Computed values

interstitial O2 in amorphous InGaZnO_x (In:Ga:Zn = 1:3:2) by HSE (remark: a learned potential made the glass; not checked against measurements, and a related check on crystals missed) → standard deviation over sites beside voids of the effective correlation energy U 0.42 eV
silicon adatom on a (101)-oriented, Si-terminated surface of MnP-structure NiSi, terminating atoms displaced, lowest energy found at the periodicity of the truncated bulk by r²SCAN (remark: not checked against measurements; this form of the face wouldn't be stable in equilibrium) → 300 °C effective formation energy referred to the bulk crystal at stoichiometry -0.23 eV
Si + W system (two neutral atoms in free space), lowest-energy electronic solution found, classical scattering integral over the repulsive part of the pair potential, energy as ECM by scalar-relativistic Hartree-Fock (remark: not checked against measurements) → σMT(E = 100 eV) 4.02 Å², σMT(E = 300 eV) 2.45 Å², σMT(E = 1000 eV) 1.25 Å², σMT(E = 3000 eV) 0.637 Å²
gas-phase dissociation InH2Me → InHMe + H by r²SCAN-D4//ωB97X-D3(BJ) (remark: not checked against measurements) → BDE at 0 K 2.91 eV
organosilica glass (SiCOH) with equimolar CH3 and Si (model composition Si22C22O33H66), one Ar atom, at the bottleneck of one simulation cell, centered 1.78 Å from the nearest atom of the unperturbed glass, shortest guest–host contact Ar···H 2.56 Å by r²SCAN+rVV10 (remark: the glass is a bond-switching model) → hop length 1.0 angstrom, greatest start-to-end displacement of an atom of the glass matrix in the activated hop 2.9 angstrom, saddle-point energy of that single hop relative to its higher-energy endpoint (lower-precision settings) 0.00 eV, single-hop migration barrier from the deeper site (coarser settings) 0.40 eV
gaseous RuO2(SiH3O)(OH) by ωB97X-D3(BJ) → electric dipole magnitude 1.84 D
surface reaction SiCl(ads) → Cl(ads) + Si(ads) on Si-terminated C54-phase TiSi2(111) by optB88-vdW//rev-vdW-DF2 (remark: the same calculation in rev-vdW-DF2 missed its lab check) → barrier height from the adsorbed reactant to the transition state 0.38 eV
non-crystalline SiO2 with 1 mol of OH per 6 mol of Si (simulation cell Si36O75H6), reaction Si-OH + H2 → Si-H + H2O of one molecule with one Si-OH bond, at one 1.62 Å bond selected for a low transition-state energy, attacked Si coordinated by 4 O, leaving O by 1 H and 1 Si, Si–O–H angle 114° by r²SCAN+rVV10 (remark: the glass is a bond-switching model) → ZPE correction to the energy of the unreacted molecule next to the bond (relative to the free gas and bare glass) 0.05 eV, zero-point contribution to the reaction energy (referenced to the isolated molecule and the empty glass, by-product in the gas phase) 0.15 eV
GaN:Mg,Zr (25 and 25 cat%, respectively), layered hexagonal structure with the layers fixed flat, fully relaxed, single Ga24Mg12Zr12N48 SQS by r²SCAN (remark: not checked against measurements) → a-axis length 3.508 angstrom, c-axis length 4.577 angstrom
gas-phase reaction InMe3(thf) → InMe3 + THF, thf: tetrahydrofuran by PBE0-D3(BJ) → In-L bond length in the reactant (L = leaving ligand, bound through O) 2.424 angstrom, total Wiberg-Mayer bond order to the dissociating ligand 0.23, k_rel (relaxed force constant) of the bond undergoing dissociation 41 N/m, q_Bader(LG), reactant (LG = leaving group) 0.03 e, vertical electronic dissociation energy (unrelaxed fragments) 63 kJ/mol
gas-phase dissociative ionization e⁻ + ZnEt(OSiMe3) → ZnEt + OSiMe3⁺ (rearranged) + 2 e⁻ by r²SCAN-D4//ωB97X-D3(BJ) (remark: not checked against measurements) → Eth (thermochemical, 0 K) 10.51 eV
the gas-phase reaction [LiH]2 → 2 LiH by CCSD(T)//PBE0-D3(BJ) (remark: not checked against measurements) → enthalpy of dissociation at 298 K 198.8 kJ/mol
silylation channel of the gas-phase Al(CH3)3 + SiHCl3 reaction leading to Al(SiCl3)(CH3)2 + CH4 by PBE0-D3(BJ)//ωB97X-D3(BJ) (remark: not checked against measurements) → activation enthalpy at 298 K relative to the separated reactants on the singlet surface 89.3 kJ/mol
ZrO2:Gd (Pca2₁, 12.5% cation-site substitution, 3.12% of O sites vacant for charge balance), film orientation (111), biaxial strain +2%, alloy model: one Zr28Gd4O62 SQS, domain state: single, tensor axes: 1 = long axis, 3 = P direction from the fluorite reference by r²SCAN+rVV10 (remark: not checked against measurements; the polar phase is strongly distorted; a more distorted form of the stress-free polar phase is lower; functionals disagree widely) → e33 -0.32 C/m2
an O vacancy near the interface of amorphous HfO2 on amorphous In2O3, 0.6 Å into the amorphous In2O3 from interface 1 by HSE (remark: one site in one model; one charge is only metastable; the glass itself may hold the carrier; a lower structure may be missing; this method missed its lab check) → trap energy ET − EV for the +2/+1 transition, with respect to the a-In2O3 valence band 2.83 eV, trap energy ET − EV for the +2/0 transition, with respect to the a-In2O3 valence band 2.36 eV
compacted SiO2 glass, reaction Si-O + HF → Si-F + H-O of one molecule with one Si-O bond, single site chosen for a low-energy product: bond length 1.64 Å, Si under attack with 4 O neighbors, departing O with 2 Si neighbors and a bond angle of 123° by r²SCAN+rVV10 (remark: the glass is a bond-switching model; a higher saddle may lie on the way) → zero-point energy correction to the transition-state energy relative to the free gas and the empty glass -0.01 eV
bare Rh(111), reaction Me* + H* → CH4 (ligand's removal by adsorbed hydrogen; following CH4 → Me* + H*), 0.99 nm² cell by transition-state theory on RPBE//r²SCAN+rVV10 (remark: not checked against measurements; its electronic state is in doubt; r2SCAN+rVV10's magnetism here may be an artefact; the reference surface isn't in its lowest form) → lg(k/s⁻¹) at 100 °C 8.7, lg(k/s⁻¹) at 200 °C 10.0, lg(k/s⁻¹) at 300 °C 10.8, lg(k/s⁻¹) at 400 °C 11.4
La-doped rocksalt Al0.83Sc0.17N with 4.17% of the cation sites substituted, fully relaxed, single Al38Sc8La2N48 SQS by r²SCAN+rVV10 → mean Al charge state from Bader partitioning, positive for electron loss 2.52 e, mean Sc charge state from Bader partitioning, positive for electron loss 1.89 e, mean La charge state from Bader partitioning, positive for electron loss 1.75 e, mean N charge state from Bader partitioning, positive for electron loss -2.38 e
gaseous AuS, name: gold monosulfide by CCSD(T)//ωB97X-D3(BJ) (remark: not checked against measurements) → vertical ionization energy 8.97 eV, AIE 8.96 eV, EA (vertical) 2.45 eV, adiabatic electron affinity (AEA) 2.45 eV, anion vertical electron detachment energy (VEDE) 2.46 eV
(110)-oriented SrTiO3/BaTiO3 perovskite superlattice, 1 and 3 cation planes in turn, stress-free, space group Pm, pseudocubic axes a ≤ b, single domain at 0 K and fixed strain by DFT-LDA (remark: the same calculation in r2SCAN+rVV10 missed its lab check; seems to include a switch that may be irreversible; the cell is polar, so this may be a frozen ferroelectric's response; omits the quantum motion that keeps real SrTiO3 non-polar) → relative permittivity perpendicular to the layers, evaluated between ±1 MV/cm 331, change in cross-plane polarization from 0 to 1 MV/cm 29.22 μC cm⁻², capacitive energy density with an electric field of 1 MV/cm across the layers 3.74 J/cm³
MgZn2-type Pb2K, structure optimized with r2SCAN by HSE → (ρ₀λ)_a, constant mean free path 22.0 ×10⁻¹⁶ Ω m², (ρ₀λ)_c, constant mean free path 22.7 ×10⁻¹⁶ Ω m², resistivity times electron mean free path (same λ for all states, from the directional mean of the conductivity) 22.2 ×10⁻¹⁶ Ω m²
solid Ti(C15H28N3)(NMe2)3 (C15H28N3 has SMILES CN(C)C(=NC1CCCCC1)[N-]C1CCCCC1), molecular crystal, space group P21/c, 4 formula units per primitive cell by PBE0-D4//rev-vdW-DF2 (remark: the same calculation in rev-vdW-DF2 missed its lab check on differences between like compounds; melting and decomposition are ignored; this method overstates metal-organics' vapor pressures, on average over tenfold) → common logarithm of the equilibrium vapor pressure in Pa at 25 °C -0.4, common logarithm of the equilibrium vapor pressure in Pa at 100 °C 3.5, common logarithm of the equilibrium vapor pressure in Pa at 150 °C 5.3, common logarithm of the equilibrium vapor pressure in Pa at 200 °C 6.7, temperature at which the vapour pressure of the solid reaches 1 Torr 343 K
Si0.5Ge0.5(001)-(2×1):H, with the reaction site excluded from the H coverage, reaction Cl* + H* → HCl(g) (recombinative desorption) at the two atoms of one dimer (Si-Cl and Si-H), in-plane supercell area 2.46 nm² by RPBE//r²SCAN+rVV10 (remark: not checked against measurements; one random arrangement of the alloy) → ΔE to the non-interacting products (reaction energy) 2.42 eV
gas-phase dissociative electron attachment e⁻ + SnMe3(dmae) → SnMe3 + dmae⁻, dmae: 2-dimethylaminoethoxo by ωB97M-V//ωB97X-D3(BJ) (remark: not checked against measurements) → Eth (thermochemical, 0 K) 1.89 eV
vapor-phase conversion of IrH(PF3)3 into IrH3(PF3)3 via H2 oxidative addition by r²SCAN-D4 on a saddle from the learned potential OrbMol-v2 (remark: not checked against measurements; DFT didn't confirm this saddle) → saddle-point electronic energy relative to the reactant asymptote on the singlet PES (step 1 of 2) -7.3 kJ/mol, saddle-point electronic energy relative to the reactant asymptote on the singlet PES (step 2 of 2) -66.5 kJ/mol
h-BN (space group P6_3/mmc, #194), yttrium on the boron site (Y_B) by DD-RSH-CAM → (+1/0) defect level above the top of the valence band 1.31 eV, (+1/0) defect level below the bottom of the conduction band 5.42 eV, (0/−1) defect level above the top of the valence band 5.81 eV, (0/−1) defect level below the bottom of the conduction band 0.92 eV
ScI3_ads + Al_ads → ScI2_ads + AlI_ads on (Al,Sc)-terminated Al3Sc(111) by r²SCAN+rVV10//rev-vdW-DF2 (remark: this method puts whole depositions too far uphill) → reaction energy with each species adsorbed separately 0.83 eV
beta-Si3N4 (space group P6_3/m, #176), aluminum on the silicon site (Al_Si) by DD-RSH-CAM (remark: this method missed its lab check on levels) → ZPL (e⁻ capture at q = 0) 5.55 eV, lattice relaxation energy for electron capture by the 0 charge state 1.03 eV, average phonon energy ⟨ħω⟩ for electron trapping at a defect of charge 0 87 meV, Huang–Rhys factor (lower bound) for electron capture in the 0 charge state 11.7, classical electron capture barrier ΔEb (initial charge 0) 4.99 eV, peak emission energy Eem for electron capture at charge 0 (if radiative) 4.52 eV
one Ar atom on free-standing graphene with a divacancy whose 4 rim atoms are replaced by O by RPBE-D3(0) on r²SCAN+rVV10 geometries (remark: r2SCAN+rVV10 missed its lab check on the few such cases measured; partly strain, at r2SCAN+rVV10's lattice constant) → permeation TS energy (gas-phase reference) 5.77 eV, energy difference between the permeation transition state and the physisorbed state 5.86 eV
AlCl* + H* → Al* + HCl* on the Al-terminated Al3Ta(110) surface by r²SCAN+rVV10//rev-vdW-DF2 (remark: the same calculation in rev-vdW-DF2 missed its lab check; probably too high; only an estimate, as no saddle converged) → activation energy Ea (reference: reactants adsorbed separately) 1.18 eV
gaseous OsI, name: osmium monoiodide by B2GP-PLYP-D3(BJ)//ωB97X-D3(BJ) (remark: not checked against measurements; includes a large, rough spin-orbit shift) → AIE 8.12 eV, adiabatic electron affinity (AEA) 1.91 eV
monoclinic (P21/c) ZrO2 with N on 3.12% of the anion sites and F on 3.12% of the anion sites, Zr32O60N2F2 supercell, zero stress by DFT-LDA (remark: not checked against measurements) → shortest lattice parameter of the pseudocubic cell 5.104 angstrom, intermediate pseudocubic lattice constant 5.175 angstrom, largest pseudocubic lattice parameter 5.258 angstrom